DFT results

| Compound | Space group | System | Theory | Remark | Result |
|---|---|---|---|---|---|
| HfWCo(110) surface | Fmmm | 8.5 Å film | PBEsol | - | density of states within about 0.2 eV of the Fermi level 1.029 states/eV per atom |
| MgCuAl$_{2}$(001) surface | Cmcm | 3.5 Å film | PBEsol | - | density of states within about 0.2 eV of the Fermi level 0.769 states/eV per atom |
| TiCu | P-6m2 | (11-20) surface, 4.1 Å film | PBE | - | density of states within about 0.2 eV of the Fermi level 1.353 states/eV per atom |
| CeNi2Ge2 | I4/mmm | - | PBE | - | density of states within about 0.2 eV of the Fermi level 1.549 states/eV per atom |
| beta-ZrSi(010) surface | - | 5.0 Å film | WC | - | density of states within about 0.2 eV of the Fermi level 0.530 states/eV per atom |
| SrAl$_{4}$(100) surface | I4/mmm | 6.6 Å film | r2SCAN+D4 | - | density of states within about 0.2 eV of the Fermi level 0.523 states/eV per atom |
| AuZr$_{2}$(001) surface | I4/mmm | 11.4 Å film | LDA | - | density of states within about 0.2 eV of the Fermi level 1.323 states/eV per atom |
| TiPdGe | P$\bar{6}$2m | - | AM05 | - | density of states within about 0.2 eV of the Fermi level 0.494 states/eV per atom |
| body-centered cubic Nb(001) surface | - | 9.8 Å film | MS2 | - | density of states within about 0.2 eV of the Fermi level 0.969 states/eV per atom |
| Ti$_{3}$CN$_{2}$(10$\bar{1}$0) surface | P$\bar{3}$m1 | 10.4 Å film | PBEsol | - | density of states within about 0.2 eV of the Fermi level 0.388 states/eV per atom |
| WAs$_{2}$(100) surface | C2/m | 8.0 Å film | r²SCAN | - | density of states within about 0.2 eV of the Fermi level 0.643 states/eV per atom |
| BaFe$_{2}$PAs(100) surface | I4mm | 5.7 Å film | PBEsol | doubtful | density of states within about 0.2 eV of the Fermi level 1.252 states/eV per atom |
| pyrite-type SiP$_{2}$(001) surface | - | 11.4 Å film | PBE | - | density of states within about 0.2 eV of the Fermi level 0.095 states/eV per atom |
| CuSb$_{2}$GaSe$_{5}$ | P3m1 | ultrathin sheet, 2 layers | PBE | - | density of states within about 0.2 eV of the Fermi level 0.205 states/eV per atom |
| PdIn | Pm-3m | - | PBEsol | - | density of states within about 0.2 eV of the Fermi level 0.347 states/eV per atom; mean Fermi velocity 10.45 10⁵ m/s |
| MnP-type PdSi(001) surface | Pnma | 15.4 Å film | PBEsol | - | density of states within about 0.2 eV of the Fermi level 0.385 states/eV per atom |
| FeCoNi | I4mm | - | BLYP | - | density of states within about 0.2 eV of the Fermi level 1.098 states/eV per atom; mean Fermi velocity 2.686 10⁵ m/s; spin polarisation near the Fermi level -67.45 %; largest spin moment on one atom 2.549 μB |
| LiAu$_{3}$ | Pm$\bar{3}$m | - | PBE | doubtful | density of states within about 0.2 eV of the Fermi level 0.250 states/eV per atom |
| RuCoNiGe$_{6}$(110) surface | Imm2 | 9.8 Å film | rev-vdW-DF2 | - | density of states within about 0.2 eV of the Fermi level 0.607 states/eV per atom |
| 3R-NbS$_{2}$ | R3m | ultrathin sheet, 3 layers | PBE+D3(BJ) | - | density of states within about 0.2 eV of the Fermi level 0.846 states/eV per atom |
| IrO2 | P42/mnm | (001) surface, 7.9 Å film | PBEsol | - | density of states within about 0.2 eV of the Fermi level 0.859 states/eV per atom |
| NaTl(001) surface | Fd$\bar{3}$m | 9.3 Å film | AM05 | doubtful | density of states within about 0.2 eV of the Fermi level 0.553 states/eV per atom |
| W$_{3}$Ag$_{2}$(010) surface | Fmmm | 4.4 Å film | PBEsol | - | density of states within about 0.2 eV of the Fermi level 0.620 states/eV per atom |
| HfIr$_{3}$ | - | (111)-oriented film, about 9 Å thick, with Zr for the outermost Hf | r²SCAN | - | density of states within about 0.2 eV of the Fermi level 1.042 states/eV per atom |
| PtPdGeSi | P21/m | (010) surface, 3.6 Å film | r²SCAN | - | density of states within about 0.2 eV of the Fermi level 0.615 states/eV per atom |
| NiAs-type SnCu | P63/mmc | (10-10) surface, 10.7 Å film | r²SCAN | doubtful | density of states within about 0.2 eV of the Fermi level 0.394 states/eV per atom |
| CuSe(110) surface | F$\bar{4}$3m | 9.6 Å film | r²SCAN | - | density of states within about 0.2 eV of the Fermi level 0.752 states/eV per atom |
| TaNbN(100) surface | P4/nmm | 4.7 Å film | PBEsol | - | density of states within about 0.2 eV of the Fermi level 0.795 states/eV per atom |
| CoNiAl$_{2}$(010) surface | Pmc2$_{1}$ | 14.8 Å film | r²SCAN | - | density of states within about 0.2 eV of the Fermi level 0.524 states/eV per atom |
| FeCoPd2 | Pmmm | (110) surface, 6.6 Å film | PW91 | - | density of states within about 0.2 eV of the Fermi level 1.018 states/eV per atom; spin polarisation near the Fermi level -79.54 %; largest spin moment on one atom 3.266 μB |
| EuB$_{6}$(110) surface | Pm$\bar{3}$m | 11.7 Å film | PBEsol | doubtful | density of states within about 0.2 eV of the Fermi level 0.499 states/eV per atom; spin polarisation near the Fermi level 66.99 % |
| Ta2AsP | - | (11-20) film, about 10 Å thick | PBEsol | - | density of states within about 0.2 eV of the Fermi level 0.555 states/eV per atom |